Within r²SCAN+rVV10, Cs4HgP2S8 [P-1, triclinic] is found to have an average Cs Bader charge of 0.82 e, an average Hg Bader charge of 0.55 e, an average P Bader charge of 1.63 e and an average S Bader charge of -0.89 e.

ordered Cu2Te2.5Se0.5 [Pmmn, orthorhombic] was studied in r2SCAN meta-GGA, where its average Cu Bader charge equals 0.30 e, its average Te Bader charge equals -0.12 e and its average Se Bader charge equals -0.59 e.

SrCuAu4Zn2 [R-3m, rhombohedral] was studied in r2SCAN meta-GGA, where its average Sr Bader charge equals 1.45 e, its average Cu Bader charge equals 0.33 e, its average Au Bader charge equals -0.71 e and its average Zn Bader charge equals 0.54 e.

Within r2SCAN meta-GGA, Sc4AuAsTe2 [P2/m, monoclinic] is found to have an average Sc Bader charge of 1.62 e, an average Au Bader charge of -1.95 e, an average As Bader charge of -1.84 e and an average Te Bader charge of -1.34 e.